[r2SCAN] TiNb3B4 [Cm]: mean separation ⟨d⟩ between niobium and its 7 closest neighbors = 2.429 Å, mean separation ⟨d⟩ between titanium and its 7 closest neighbors = 2.420 Å